{"formula": "gas-phase reaction Si(CH3)2(N(CH3)2)2 + SiCl(OSiH3)3 → SiCl(CH3)2(N(CH3)2) + Si(OSiH3)3(N(CH3)2)", "case": "second reactant: a molecular model of a chloride; surface modeled: silica", "xc": "transition-state theory with Eckart tunneling on PBE0-D3(BJ)//ωB97X-D3(BJ)", "remark": "not checked against measurements; part of the path wasn't followed, so the barrier may be higher", "common logarithm of the high-pressure limiting rate coefficient in cm³ molecule⁻¹ s⁻¹ at 100 °C": -31.7, "common logarithm of the high-pressure limiting rate coefficient in cm³ molecule⁻¹ s⁻¹ at 200 °C": -28.7, "common logarithm of the high-pressure limiting rate coefficient in cm³ molecule⁻¹ s⁻¹ at 300 °C": -26.8, "common logarithm of the high-pressure limiting rate coefficient in cm³ molecule⁻¹ s⁻¹ at 400 °C": -25.3}
{"formula": "VCl₄ + CH₃CH(CH₃)OH → V(CH₃CH(CH₃)O)Cl₃ + HCl (protonolysis, gas phase)", "xc": "transition-state theory with Eckart tunneling on PW6B95-D3(BJ)//ωB97X-D3(BJ)", "remark": "the same calculation in ωB97M-V missed its lab check on rates", "common logarithm of the high-pressure limiting rate coefficient in cm³ molecule⁻¹ s⁻¹ at 100 °C": -16.1, "common logarithm of the high-pressure limiting rate coefficient in cm³ molecule⁻¹ s⁻¹ at 200 °C": -15.8, "common logarithm of the high-pressure limiting rate coefficient in cm³ molecule⁻¹ s⁻¹ at 300 °C": -15.6, "common logarithm of the high-pressure limiting rate coefficient in cm³ molecule⁻¹ s⁻¹ at 400 °C": -15.5}
{"formula": "gas-phase protolysis SiCl(CH3)3 + CH3C(O)OH → Si(CH3)3(OC(CH3)(O)) + HCl", "xc": "transition-state theory with Eckart tunneling on ωB97M-V//ωB97X-D3(BJ)", "remark": "this method missed its lab check on rates", "common logarithm of the high-pressure limiting rate coefficient in cm³ molecule⁻¹ s⁻¹ at 100 °C": -27.9, "common logarithm of the high-pressure limiting rate coefficient in cm³ molecule⁻¹ s⁻¹ at 200 °C": -25.2, "common logarithm of the high-pressure limiting rate coefficient in cm³ molecule⁻¹ s⁻¹ at 300 °C": -23.5, "common logarithm of the high-pressure limiting rate coefficient in cm³ molecule⁻¹ s⁻¹ at 400 °C": -22.3}
{"formula": "gas-phase silylation Ir(acac)3 + SiH4 → Ir(SiH3)(acac)2 + Hacac", "case": "Hacac: acetylacetone (enol), acac: acetylacetonate", "xc": "transition-state theory with Eckart tunneling on PBE0-D3(BJ)//ωB97X-D3(BJ)", "remark": "not checked against measurements; part of the path wasn't followed, so the barrier may be higher", "common logarithm of the high-pressure limiting rate coefficient in cm³ molecule⁻¹ s⁻¹ at 100 °C": -22.7, "common logarithm of the high-pressure limiting rate coefficient in cm³ molecule⁻¹ s⁻¹ at 200 °C": -20.6, "common logarithm of the high-pressure limiting rate coefficient in cm³ molecule⁻¹ s⁻¹ at 300 °C": -19.1, "common logarithm of the high-pressure limiting rate coefficient in cm³ molecule⁻¹ s⁻¹ at 400 °C": -18.1}
{"formula": "the gas-phase protolysis Ru(CH3)Cp(CO)2 + N2H4 → Ru(NH2NH)(CH3)(CO)2 + CpH", "xc": "transition-state theory with Eckart tunneling on r2SCAN-D4//ωB97X-D3(BJ)", "remark": "the same calculation in ωB97M-V missed its lab check on rates", "common logarithm of the high-pressure limiting rate coefficient in cm³ molecule⁻¹ s⁻¹ at 100 °C": -25.5, "common logarithm of the high-pressure limiting rate coefficient in cm³ molecule⁻¹ s⁻¹ at 200 °C": -22.6, "common logarithm of the high-pressure limiting rate coefficient in cm³ molecule⁻¹ s⁻¹ at 300 °C": -21.2, "common logarithm of the high-pressure limiting rate coefficient in cm³ molecule⁻¹ s⁻¹ at 400 °C": -20.2}
{"formula": "exchange reaction SiH₂(OCH₃)₂(g) + BH₃(g) → SiH₃OCH₃(g) + BH₂OCH₃(g)", "xc": "transition-state theory with Eckart tunneling on PBE0-D3(BJ)//ωB97X-D3(BJ)", "remark": "not checked against measurements; overstated, as the saddle lies below the reactants", "common logarithm of the high-pressure limiting rate coefficient in cm³ molecule⁻¹ s⁻¹ at 100 °C": -10.6, "common logarithm of the high-pressure limiting rate coefficient in cm³ molecule⁻¹ s⁻¹ at 200 °C": -11.3, "common logarithm of the high-pressure limiting rate coefficient in cm³ molecule⁻¹ s⁻¹ at 300 °C": -11.7, "common logarithm of the high-pressure limiting rate coefficient in cm³ molecule⁻¹ s⁻¹ at 400 °C": -12.0}
{"formula": "exchange reaction HfI₄(g) + GeH₄(g) → HfHI₃(g) + GeH₃I(g)", "xc": "transition-state theory with Eckart tunneling on PBE0-D3(BJ)//ωB97X-D3(BJ)", "remark": "not checked against measurements", "common logarithm of the high-pressure limiting rate coefficient in cm³ molecule⁻¹ s⁻¹ at 100 °C": -29.1, "common logarithm of the high-pressure limiting rate coefficient in cm³ molecule⁻¹ s⁻¹ at 200 °C": -25.8, "common logarithm of the high-pressure limiting rate coefficient in cm³ molecule⁻¹ s⁻¹ at 300 °C": -23.6, "common logarithm of the high-pressure limiting rate coefficient in cm³ molecule⁻¹ s⁻¹ at 400 °C": -22.0}
{"formula": "gas-phase reaction between WF₆ and SiHCl yielding the insertion product W(SiHClF)F₅", "xc": "transition-state theory with Eckart tunneling on ωB97M-V//ωB97X-D3(BJ)", "remark": "this method missed its lab check on rates; may be far slower at low pressure", "common logarithm of the high-pressure limiting rate coefficient in cm³ molecule⁻¹ s⁻¹ at 100 °C": -17.7, "common logarithm of the high-pressure limiting rate coefficient in cm³ molecule⁻¹ s⁻¹ at 200 °C": -16.8, "common logarithm of the high-pressure limiting rate coefficient in cm³ molecule⁻¹ s⁻¹ at 300 °C": -16.2, "common logarithm of the high-pressure limiting rate coefficient in cm³ molecule⁻¹ s⁻¹ at 400 °C": -15.8}
{"formula": "the gas-phase reaction Ru(cyclo[CHCHCHCHN])(EtCp) + Si(OH)3(Si(OH)3) → Ru(cyclo[CHCHCHCHN])(Si(OH)3) + Si(OH)3(cyclo[C(CH2CH3)CHCHCHCH])", "case": "second reactant: a molecular model of an oxygen vacancy, which is an Si-Si bond; surface modeled: silica", "xc": "transition-state theory with Eckart tunneling on ωB97M-V//ωB97X-D3(BJ)", "remark": "not checked against measurements; in ωB97M-V at 300 °C it's limited by the products' separation, so only an upper bound; the new group bends back onto the metal, which a surface may not allow", "common logarithm of the high-pressure limiting rate coefficient in cm³ molecule⁻¹ s⁻¹ at 100 °C": -48.2, "common logarithm of the high-pressure limiting rate coefficient in cm³ molecule⁻¹ s⁻¹ at 200 °C": -39.8, "common logarithm of the high-pressure limiting rate coefficient in cm³ molecule⁻¹ s⁻¹ at 300 °C": -34.3, "common logarithm of the high-pressure limiting rate coefficient in cm³ molecule⁻¹ s⁻¹ at 400 °C": -30.5}
{"formula": "gas-phase reaction Hf(MeCp)2(CH3)2 + Si(NH2)4 → Hf(MeCp)(CH3)2(NH2) + Si(NH2)3(cyclo[C(CH3)CHCHCHCH])", "case": "second reactant: a molecular model of an amino group; surface modeled: silicon nitride", "xc": "transition-state theory with Eckart tunneling on PBE0-D3(BJ)//ωB97X-D3(BJ)", "remark": "not checked against measurements; another of the model's groups binds in the highest saddle, which may lie too low", "common logarithm of the high-pressure limiting rate coefficient in cm³ molecule⁻¹ s⁻¹ at 100 °C": -39.6, "common logarithm of the high-pressure limiting rate coefficient in cm³ molecule⁻¹ s⁻¹ at 200 °C": -34.8, "common logarithm of the high-pressure limiting rate coefficient in cm³ molecule⁻¹ s⁻¹ at 300 °C": -31.6, "common logarithm of the high-pressure limiting rate coefficient in cm³ molecule⁻¹ s⁻¹ at 400 °C": -29.3}
{"formula": "reaction of Sn(OH)₂Cl₂ with H₂O to form Sn(OH)₃Cl and HCl in the gas phase", "xc": "transition-state theory with Eckart tunneling on CCSD(T)//ωB97X-D3(BJ)", "remark": "the same calculation in ωB97M-V missed its lab check on rates; its basis overbinds saddles with such heavy atoms, so the barrier is probably too low", "common logarithm of the high-pressure limiting rate coefficient in cm³ molecule⁻¹ s⁻¹ at 100 °C": -20.3, "common logarithm of the high-pressure limiting rate coefficient in cm³ molecule⁻¹ s⁻¹ at 200 °C": -19.0, "common logarithm of the high-pressure limiting rate coefficient in cm³ molecule⁻¹ s⁻¹ at 300 °C": -18.1, "common logarithm of the high-pressure limiting rate coefficient in cm³ molecule⁻¹ s⁻¹ at 400 °C": -17.5}
{"formula": "gas-phase reaction Hf(N(CH3)2)4 + SiH3NHSiH3 → Hf(N(SiH3)2)(N(CH3)2)3 + HN(CH3)2", "case": "second reactant: a molecular model of an imide bridge; surface modeled: silicon nitride", "xc": "transition-state theory with Eckart tunneling on r2SCAN-D4//ωB97X-D3(BJ)", "remark": "not checked against measurements; overstated, as the saddle lies below the reactants", "common logarithm of the high-pressure limiting rate coefficient in cm³ molecule⁻¹ s⁻¹ at 100 °C": -15.0}
{"formula": "abstraction reaction Zn(C₂H₅)₂ + O → Zn(CH₃CH)(C₂H₅) + OH in the gas phase", "xc": "transition-state theory with Eckart tunneling on PW6B95-D3(BJ)//ωB97X-D3(BJ)", "remark": "in ωB97M-V at 300 °C it's limited by collisions, so only an upper bound; overstated, as the saddle lies below the reactants; the pair may be trapped as a complex", "common logarithm of the high-pressure limiting rate coefficient in cm³ molecule⁻¹ s⁻¹ at 100 °C": -9.2, "common logarithm of the high-pressure limiting rate coefficient in cm³ molecule⁻¹ s⁻¹ at 200 °C": -9.2, "common logarithm of the high-pressure limiting rate coefficient in cm³ molecule⁻¹ s⁻¹ at 300 °C": -9.1, "common logarithm of the high-pressure limiting rate coefficient in cm³ molecule⁻¹ s⁻¹ at 400 °C": -9.1}
{"formula": "gas-phase abstraction Sc(Me-amd)Cp2 + CH3 → Sc(CH3NC(CH2)NCH3)Cp2 + CH4", "case": "Me-amd: N,N'-dimethylacetamidinate", "xc": "transition-state theory with Eckart tunneling on PBE0-D3(BJ)//ωB97X-D3(BJ)", "remark": "not checked against measurements", "common logarithm of the high-pressure limiting rate coefficient in cm³ molecule⁻¹ s⁻¹ at 100 °C": -17.4, "common logarithm of the high-pressure limiting rate coefficient in cm³ molecule⁻¹ s⁻¹ at 200 °C": -16.8, "common logarithm of the high-pressure limiting rate coefficient in cm³ molecule⁻¹ s⁻¹ at 300 °C": -16.4, "common logarithm of the high-pressure limiting rate coefficient in cm³ molecule⁻¹ s⁻¹ at 400 °C": -16.0}
{"formula": "the gas-phase insertion Ru(CH3)Cp(CO)2 + SiF2 → Ru(SiF2CH3)Cp(CO)2", "xc": "transition-state theory with Eckart tunneling on PW6B95-D3(BJ)//ωB97X-D3(BJ)", "remark": "the same calculation in ωB97M-V missed its lab check on rates; one step's saddle wasn't found in DFT; may be far slower at low pressure", "common logarithm of the high-pressure limiting rate coefficient in cm³ molecule⁻¹ s⁻¹ at 100 °C": -24.7, "common logarithm of the high-pressure limiting rate coefficient in cm³ molecule⁻¹ s⁻¹ at 200 °C": -22.6, "common logarithm of the high-pressure limiting rate coefficient in cm³ molecule⁻¹ s⁻¹ at 300 °C": -21.2, "common logarithm of the high-pressure limiting rate coefficient in cm³ molecule⁻¹ s⁻¹ at 400 °C": -20.2}
{"formula": "reaction of Ta(CH₃O)(CH₃)₃Cl with CH₃OH to form Ta(CH₃O)₂(CH₃)₃ and HCl in the gas phase", "xc": "transition-state theory with Eckart tunneling on r2SCAN-D4//ωB97X-D3(BJ)", "remark": "the same calculation in ωB97M-V missed its lab check on rates", "common logarithm of the high-pressure limiting rate coefficient in cm³ molecule⁻¹ s⁻¹ at 100 °C": -15.4, "common logarithm of the high-pressure limiting rate coefficient in cm³ molecule⁻¹ s⁻¹ at 200 °C": -15.2, "common logarithm of the high-pressure limiting rate coefficient in cm³ molecule⁻¹ s⁻¹ at 300 °C": -15.0, "common logarithm of the high-pressure limiting rate coefficient in cm³ molecule⁻¹ s⁻¹ at 400 °C": -14.9}
{"formula": "the gas-phase protolysis RhCl3 + CH3C(O)OH → Rh(CH3C(O)O)Cl2 + HCl", "xc": "transition-state theory with Eckart tunneling on r2SCAN-D4//ωB97X-D3(BJ)", "remark": "the same calculation in ωB97M-V missed its lab check on rates; a ground state's spin is unsure; needs a change of spin, so may be far slower; overstated, as the saddle lies below the reactants", "log10 of the high-pressure-limit rate constant (cm³ molecule⁻¹ s⁻¹) for the singlet pathway at 100 °C": -9.6, "log10 of the high-pressure-limit rate constant (cm³ molecule⁻¹ s⁻¹) for the singlet pathway at 200 °C": -10.3, "log10 of the high-pressure-limit rate constant (cm³ molecule⁻¹ s⁻¹) for the singlet pathway at 300 °C": -11.1, "log10 of the high-pressure-limit rate constant (cm³ molecule⁻¹ s⁻¹) for the singlet pathway at 400 °C": -11.6}
{"formula": "the gas-phase ligand exchange SiHCl3 + In(CH3)3 → SiHCl2CH3 + In(CH3)2Cl", "xc": "transition-state theory with Eckart tunneling on ωB97M-V//ωB97X-D3(BJ)", "remark": "not checked against measurements", "common logarithm of the high-pressure limiting rate coefficient in cm³ molecule⁻¹ s⁻¹ at 100 °C": -27.0, "common logarithm of the high-pressure limiting rate coefficient in cm³ molecule⁻¹ s⁻¹ at 200 °C": -24.6, "common logarithm of the high-pressure limiting rate coefficient in cm³ molecule⁻¹ s⁻¹ at 300 °C": -23.0, "common logarithm of the high-pressure limiting rate coefficient in cm³ molecule⁻¹ s⁻¹ at 400 °C": -21.9}
{"formula": "gas-phase abstraction Ru(CH2CHCH2)2(cod) + CH3 → Ru(cyclo[CH2CH2CHCHCH2CHCHCH])(CH2CHCH2)2 + CH4", "case": "cod: 1,5-cyclooctadiene", "xc": "transition-state theory with Eckart tunneling on r2SCAN-D4//ωB97X-D3(BJ)", "remark": "not checked against measurements", "common logarithm of the high-pressure limiting rate coefficient in cm³ molecule⁻¹ s⁻¹ at 100 °C": -15.0, "common logarithm of the high-pressure limiting rate coefficient in cm³ molecule⁻¹ s⁻¹ at 200 °C": -14.6, "common logarithm of the high-pressure limiting rate coefficient in cm³ molecule⁻¹ s⁻¹ at 300 °C": -14.3, "common logarithm of the high-pressure limiting rate coefficient in cm³ molecule⁻¹ s⁻¹ at 400 °C": -14.1}
{"formula": "gas-phase SiHCl₃ activation by PtCl₂(CO) through oxidative addition to yield PtH(SiCl₃)Cl₂(CO)", "xc": "transition-state theory with Eckart tunneling on r2SCAN-D4//ωB97X-D3(BJ)", "remark": "the same calculation in ωB97M-V missed its lab check on rates; overstated, as the saddle lies below the reactants; may be far slower at low pressure; another path may be far faster", "common logarithm of the high-pressure limiting rate coefficient in cm³ molecule⁻¹ s⁻¹ at 100 °C": -11.7, "common logarithm of the high-pressure limiting rate coefficient in cm³ molecule⁻¹ s⁻¹ at 200 °C": -12.5, "common logarithm of the high-pressure limiting rate coefficient in cm³ molecule⁻¹ s⁻¹ at 300 °C": -13.1, "common logarithm of the high-pressure limiting rate coefficient in cm³ molecule⁻¹ s⁻¹ at 400 °C": -13.4}
{"formula": "the gas-phase abstraction Ti(CH3)2Cp2 + NH2 → Ti(CH2)(CH3)Cp2 + NH3", "xc": "transition-state theory with Eckart tunneling on PW6B95-D3(BJ)//ωB97X-D3(BJ)", "remark": "not checked against measurements", "common logarithm of the high-pressure limiting rate coefficient in cm³ molecule⁻¹ s⁻¹ at 100 °C": -14.3, "common logarithm of the high-pressure limiting rate coefficient in cm³ molecule⁻¹ s⁻¹ at 200 °C": -14.1, "common logarithm of the high-pressure limiting rate coefficient in cm³ molecule⁻¹ s⁻¹ at 300 °C": -13.9, "common logarithm of the high-pressure limiting rate coefficient in cm³ molecule⁻¹ s⁻¹ at 400 °C": -13.7}
{"formula": "gas-phase protonolysis RuOF₄ + CH₃CH(CH₃)OH → RuO(CH₃CH(CH₃)O)F₃ + HF", "xc": "transition-state theory with Eckart tunneling on PW6B95-D3(BJ)//ωB97X-D3(BJ)", "remark": "the same calculation in ωB97M-V missed its lab check on rates; overstated, as the saddle lies below the reactants", "common logarithm of the high-pressure limiting rate coefficient in cm³ molecule⁻¹ s⁻¹ at 100 °C": -13.9, "common logarithm of the high-pressure limiting rate coefficient in cm³ molecule⁻¹ s⁻¹ at 200 °C": -14.2, "common logarithm of the high-pressure limiting rate coefficient in cm³ molecule⁻¹ s⁻¹ at 300 °C": -14.4, "common logarithm of the high-pressure limiting rate coefficient in cm³ molecule⁻¹ s⁻¹ at 400 °C": -14.5}
{"formula": "CoCl₂ + N₂O → CoOCl₂ + N₂ (O transfer, gas phase)", "xc": "transition-state theory with Eckart tunneling on CCSD(T)//ωB97X-D3(BJ)", "remark": "the same calculation in ωB97M-V missed its lab check on rates; a large T1 diagnostic; a far lower saddle may exist; its basis overbinds saddles with such heavy atoms, so the barrier is probably too low", "common logarithm of the high-pressure limiting rate coefficient in cm³ molecule⁻¹ s⁻¹ at 100 °C": -29.3, "common logarithm of the high-pressure limiting rate coefficient in cm³ molecule⁻¹ s⁻¹ at 200 °C": -25.6, "common logarithm of the high-pressure limiting rate coefficient in cm³ molecule⁻¹ s⁻¹ at 300 °C": -23.1, "common logarithm of the high-pressure limiting rate coefficient in cm³ molecule⁻¹ s⁻¹ at 400 °C": -21.3}
{"formula": "reaction of Al(CH₃)(OH)₂ with H₂O to form Al(OH)₃ and CH₄ in the gas phase", "xc": "transition-state theory with Eckart tunneling on PW6B95-D3(BJ)//ωB97X-D3(BJ)", "remark": "the same calculation in ωB97M-V missed its lab check on rates", "common logarithm of the high-pressure limiting rate coefficient in cm³ molecule⁻¹ s⁻¹ at 100 °C": -13.8, "common logarithm of the high-pressure limiting rate coefficient in cm³ molecule⁻¹ s⁻¹ at 200 °C": -13.7, "common logarithm of the high-pressure limiting rate coefficient in cm³ molecule⁻¹ s⁻¹ at 300 °C": -13.7, "common logarithm of the high-pressure limiting rate coefficient in cm³ molecule⁻¹ s⁻¹ at 400 °C": -13.6}